crystal  symmetry  case  theory  remark  result
Hf2ZrTaS8  P2/m  La substituting for Hf (site 1 of 2), 1 in 4  r²SCAN+D3(BJ)+SOC  -  density of states within about 0.4 eV of the Fermi energy 0.354 states/eV per atom
Mg3Zn5S5Se3  P3m1  neutral Se vacancy (site 1 of 3), 64-atom cell, from the pure elements  r²SCAN  -  formation energy E_f 3.84 eV
Y3Cu2Zn4  C2/m  (001) surface, 22.7 Å film  HSE12s  -  density of states within about 0.2 eV of the Fermi energy 0.679 states/eV per atom
Ba2PoMnO6  Fm-3m  -  r²SCAN  not the ground state  magnetization M 0.30 μB/atom
Zr3NbGa2C2  P3m1  neutral Ga vacancy (next to 6 Ga, 3 Nb and 3 Zr), 32-atom cell  PBEsol  -  density of states within about 0.4 eV of the Fermi energy 0.476 states/eV per atom
tetragonal K₃SeO₄F  I4/mcm  substitutional H on the F site (H_F), 1 in 4  PBEsol+D3  -  ΔE_sub 5.17 eV
orthorhombic SnW₂TaS₈  Imm2  neutral interstitial Li atom (Liᵢ), 24-atom cell  SOGGA11  doubtful: the cells may differ in a second way, such as a distortion that only some of them made, so their differences needn't come from the stated change  density of states within about 0.4 eV of the Fermi energy 0.229 states/eV per atom
Mg4Cu2Zn  R-3m  -  HSE06  doubtful: it includes the strain energy of another functional's geometry  ΔH_f -0.04 eV/atom
monoclinic Nb₂Fe₂O₇  C2/m  (1 1 0) facet, 10.0 Å film  PBEsol  -  CBM depth below vacuum 4.43 eV
tetragonal Cu₂BaO₂  I4₁/amd  -  optB88-vdW  -  calculated largest eigenvalue gap in the neighborhood of the Fermi level 1.470 eV; calculated occupied-unoccupied gap 1.470 eV
delta-Pd2Al3  P-3m1  W substituting for Al (6-fold site), 1 in 18  HSEsol  -  density of states within about 0.4 eV of the Fermi energy 0.280 states/eV per atom
orthorhombic TlRb₂Br₃  Immm  -  AM05  -  electron effective mass m* 0.61 m_e